Computed values

tetragonal ordered Hf<sub>0.5</sub>Zr<sub>0.5</sub>Si<sub>0.5</sub>Ge<sub>0.5</sub>O<sub>4</sub> (I-4m2)
functional: DFT (r2SCAN)
hole effective mass m<sub>h</sub>* harmonically averaged over directions: 2.687 m₀
modulus of rigidity (Hill average): 102.1 GPa
Hill-averaged Young's modulus: 266.2 GPa
elastic stiffness constant C<sub>11</sub>: 407.8 GPa
elastic stiffness constant C<sub>12</sub>: 79.20 GPa
elastic stiffness constant C<sub>13</sub>: 151.5 GPa

Cs6Ag3AuI2 (C2)
functional: DFT (PBEsol)
remark: doubtful
hole effective mass m<sub>h</sub>* harmonically averaged over directions: 0.963 m₀

monoclinic FrAgSnCl<sub>4</sub>F<sub>2</sub> (C2)
functional: hybrid DFT (HSE06)
hole effective mass m<sub>h</sub>* harmonically averaged over directions: 3.105 m₀
modulus of rigidity (Hill average): 3.69 GPa
Hill-averaged Young's modulus: 9.66 GPa
Poisson's ratio (Voigt–Reuss–Hill average): 0.310
longitudinal wave velocity of the polycrystalline aggregate: 1.893 km s⁻¹
aggregate shear-wave velocity V<sub>S</sub>: 0.994 km s⁻¹

monoclinic Zn<sub>3</sub>SeTe<sub>2</sub> (Cc)
functional: DFT (r2SCAN)
hole effective mass m<sub>h</sub>* harmonically averaged over directions: 0.246 m₀

tetragonal K<sub>4</sub>LiAg<sub>3</sub>Se<sub>4</sub> (I-42m)
functional: DFT (PBEsol)
remark: doubtful
hole effective mass m<sub>h</sub>* harmonically averaged over directions: 0.409 m₀

monoclinic ZrSnSSe<sub>3</sub> (Pm), ultrathin sheet, 1 layer
functional: r2SCAN+D3(BJ)
hole effective mass m<sub>h</sub>* harmonically averaged over directions: 0.298 m₀

hexagonal PbCdSe<sub>2</sub> (P6<sub>3</sub>mc)
functional: DFT (PBEsol)
hole effective mass m<sub>h</sub>* harmonically averaged over directions: 0.948 m₀

InAl2GaP3Sb (Pm)
functional: hybrid DFT (HSE06)
hole effective mass m<sub>h</sub>* harmonically averaged over directions: 0.231 m₀
excess enthalpy over a mechanical mixture of Pm InGa<sub>3</sub>P<sub>3</sub>Sb and Pm InAl<sub>3</sub>P<sub>3</sub>Sb: 1.380 meV per atom

tetragonal Zr<sub>4</sub>O<sub>4</sub>TeS<sub>3</sub> (I4mm)
functional: r2SCAN+D3(BJ)
hole effective mass m<sub>h</sub>* harmonically averaged over directions: 0.554 m₀

orthorhombic Y<sub>2</sub>Se<sub>2</sub>Te (Immm)
functional: SCAN+rVV10
remark: doubtful
hole effective mass m<sub>h</sub>* harmonically averaged over directions: 0.341 m₀

rhombohedral BaPbF<sub>6</sub> (R-3)
functional: DFT (r2SCAN)
remark: doubtful
hole effective mass m<sub>h</sub>* harmonically averaged over directions: 3.477 m₀

Ba2PI (R-3m)
functional: DFT (PBEsol)
hole effective mass m<sub>h</sub>* harmonically averaged over directions: 1.234 m₀
modulus of rigidity (Hill average): 15.34 GPa
Hill-averaged Young's modulus: 39.06 GPa
elastic stiffness constant C<sub>11</sub>: 51.81 GPa
elastic stiffness constant C<sub>12</sub>: 16.71 GPa

trigonal Mg<sub>2</sub>Ga<sub>2</sub>S<sub>2</sub>Se<sub>3</sub> (P-3m1)
functional: r2SCAN+rVV10
hole effective mass m<sub>h</sub>* harmonically averaged over directions: 0.562 m₀

rhombohedral ScHI<sub>2</sub> (R3m)
functional: r2SCAN+D3(BJ)
hole effective mass m<sub>h</sub>* harmonically averaged over directions: 1.195 m₀
modulus of rigidity (Hill average): 16.31 GPa
Hill-averaged Young's modulus: 41.20 GPa
elastic stiffness constant C<sub>11</sub>: 91.21 GPa
elastic stiffness constant C<sub>12</sub>: 31.86 GPa
elastic stiffness constant C<sub>13</sub>: 5.73 GPa

tetragonal Cs<sub>2</sub>CuMnI<sub>6</sub> (I4/mmm)
functional: DFT (PBEsol)
remark: doubtful: the gap is so narrow that the bands may be inverted
hole effective mass m<sub>h</sub>* harmonically averaged over directions: 0.275 m₀

monoclinic GeTeSe (P2<sub>1</sub>/c)
functional: rev-vdW-DF2
remark: doubtful: the gap is so narrow that the bands may be inverted
hole effective mass m<sub>h</sub>* harmonically averaged over directions: 0.344 m₀